Computed values

When monolayer BN stacked on monolayer Bi<sub>2</sub>Se<sub>3</sub> is calculated with r2SCAN+rVV10 with HSE06 band edges, the electron barrier from Bi<sub>2</sub>Se<sub>3</sub> into BN is 4.34 eV.